DFT results

transition-state theory on RPBE//r2SCAN+rVV10 run on clean cation-polar (A) InP(111)-2×2 surface, reaction CBr4(g) → CBr3* + Br* (dissociative adsorption; CBr3 goes to the P atom and Br to the In atom) at two bonded surface atoms (bare In and bare P), in-plane supercell area 1.80 nm² (remark: r2SCAN+rVV10 missed its lab check on barriers; a spin crossing wasn't calculated; this method's largest rise lies between other states) finished: log₁₀ of the rate of crossing the barrier from the gas, per free site, in s⁻¹, at p = 1 Torr and T = 400 °C = -2.3, log₁₀ of the rate of crossing the barrier from the gas, per free site, in s⁻¹, at p = 1 Torr and T = 550 °C = -1.5, log₁₀ of the rate of crossing the barrier from the gas, per free site, in s⁻¹, at p = 1 Torr and T = 700 °C = -0.9